Simulation summary

Crystal & Symmetry & Theory & Computed bandgap energy [eV] & experimental value \\
\hline
AsF$_{5}$ & P6$_{3}$/mmc & hybrid DFT (HSE06) & 7.6 & - \\
Cs$_{2}$MgSn$_{4}$ & F-43m & hybrid DFT (HSE06) & 1.1 & - \\
K3Cu8S8 & Imm2 & DFT (r2SCAN) & 0.0 & - \\
cubic perovskite EuH$_{3}$Li & - & hybrid DFT (HSE06) & 0.7 & - \\
Li$_{3}$PS$_{4}$ & Pmc2$_{1}$ & DD-r2SCANH & 5.0 & - \\
LiSrAgTe2 & P3m1 & r2SCAN+rVV10 & 1.9 & - \\
Ba2AcNbO6 & P21 & hybrid DFT (HSE06) & 4.9 & - \\
RbMg4BiAs2 & P4/mmm & hybrid DFT (HSE06) & 1.2 & - \\
AgLuOSe & R-3m & r2SCAN+rVV10 & 0.5 & - \\
F$_{2}$Ni$_{5}$O$_{10}$V$_{2}$ & P-1 & r2SCAN+rVV10 & 0.2 & - \\
BiILa$_{4}$O$_{4}$ & P4/mmm & hybrid DFT (HSE06) & 0.0 & - \\
CoGa$_{5}$U & P4/mmm & DFT (PBE) & 0.0 & band gap 0 eV (a metal, no gap) \\